Y₃Ga₂N₅ (space group C2/m), with the lattice vectors of Sc₃Ga₂N₅ by PBEsol → average nearest-neighbor distance 2.071 Å, average of the 6 shortest interatomic distances from the Y site 2.239 Å